Simulation summary

When PdPtGeSi in Pm, monoclinic is calculated with DFT-PBEsol, the mean atomic volume is 15 Å³/atom.
When the (010) TiGeO4 surface in Cmmm, orthorhombic (thickness t = 6.4 Å) is calculated with PBE+U, the valence band maximum below the vacuum level is 7.7 eV.
When the (11-20) In2GaAlSb4 surface in R3m, rhombohedral (thickness t = 9.1 Å) is calculated with revPBE, the E_vac − E_CBM is 3.5 eV.
When ScAl3O6 in R3, rhombohedral is calculated with DFT-PBE (remark: doubtful: it includes the strain energy of another functional's geometry), the formation enthalpy is -3.0 eV per atom.
We ran DFT (r2SCAN) on Cl replacing C (site 2 of 3) in ZrTa4C5 in R-3m, rhombohedral (sublattice concentration 1/20) and found that its electronic DOS in a window of about ±0.4 eV centered on the Fermi energy is 0.282 states/eV per atom.
When the (101) defect stannite zinc indium selenide surface in I-42m, tetragonal (thickness t = 10.5 Å) is calculated with PBE+D3 (remark: doubtful: it includes the strain energy of another functional's geometry), the surface energy per unit area is 0.6 J/m2.
We ran DFT-PBE on the (11-20) Al4PBi2Sb surface in P3m1, trigonal (thickness t = 6.5 Å) and found that its average distance from each atom to its closest neighbor is 2.591 angstrom, its film thickness (nucleus to nucleus) is 5.142 angstrom and its minimum atomic pair distance r_min is 2.322 angstrom.
Experiment gives LaFeO3 (Pnma) an ordered moment of 4.6 μB (for Fe). When rhombohedral lanthanum orthoferrite is calculated with DFT-PBEsol, the electronic DOS in a window of about ±0.4 eV centered on the Fermi energy is 0.511 states/eV per atom, the spin polarization ratio near the Fermi energy is -53.13 % and the max. atomic spin moment m_s is 2.967 μB.
When Ga replacing Zn in MgZnO2 in I2_12_12_1, orthorhombic (doped at 1 in 8, biaxially strained by -1% in the (100) plane) is calculated with DFT-PBEsol, the lattice parameter along the a axis is 4.497 angstrom, the b-axis length is 4.645 angstrom, the c is 9.100 angstrom, the ⟨d⟩ from the doped site to its 4 NNs is 1.893 angstrom and the relative change in volume per atom is 0.753 %.
We ran DFT (r2SCAN) on the (100) Ti2SiGe surface in C2/m, monoclinic (thickness t = 4.4 Å) and found that its electronic DOS in a window of about ±0.2 eV centered on the Fermi energy is 0.393 states/eV per atom.
We ran DFT-PBE on the (11-20) In2Bi surface in P6_3/mmc, hexagonal (thickness t = 11.0 Å) and found that its electron work function is 4.0 eV.
We ran DFT (r2SCAN) on Ba3SnO5 in I4/mcm and found that its mean atomic volume is 18 Å³/atom.
When MoWO6 in P4mm, tetragonal is calculated with r2SCAN0, the calculated E_g is 2.2 eV.
We ran DFT (r2SCAN) on Br replacing O (site 1 of 4) in Lu2TaNbO8 in P2, monoclinic (sublattice concentration 1/16) and found that its substitutional energy is 6.4 eV.
We ran DFT-PBE on the (010) surface of InAl2AsBi2 in Cm (4.5 Å film) and found that its E_vac − E_CBM is 3.6 eV.
We ran PBE+D3(BJ) on Cl replacing S in Pt3SSe5 in P3m1, trigonal (sublattice concentration 1/4) and found that its electronic DOS in a window of about ±0.4 eV centered on the Fermi energy is 0.289 states/eV per atom.